| Formula | Symmetry | Case | Method | Quadrupole coupling eQVzz/h of ²⁷Al [MHz] | Field-gradient asymmetry η | Net spin on the atom (in its Voronoi cell) [electrons] | Net s spin on the atom (in its PAW sphere) [electrons] | Net p spin on the atom (in its PAW sphere) [electrons] | Net d spin on the atom (in its PAW sphere) [electrons] |
|---|---|---|---|---|---|---|---|---|---|
| AlN | - | (Ga_{Al} + V_{Al}) complex, charge 0, spin 3/2, about Cs symmetry, nucleus: Al with 4 N at 1.86 to 1.89 Å, 1.86 Å from the atom with the most spin, mean of 2 alike, the higher in isotropic coupling's size of 2 such | HSE06 | -2.70 | 0.64 | -0.001 | -0.003 | -0.004 | 0.004 |
| α-Al2O3 | R-3c | Ga on Al's site next to Y on Al's site, charge +1, spin 1/2, about C1 symmetry, nucleus: Al with 6 O at 1.84 to 1.98 Å, 1.87 Å from the atom with the most spin | HSE06 | -2.32 | 0.25 | -0.008 | -0.002 | -0.005 | -0.001 |